DFT results

Q: What does r2SCAN give for intermetallic ScNiAl in Pnma?
A: The hyperbolic window width is 0.00 eV and the avg. Im ε_inter for λ from 800 to 2500 nm is 40.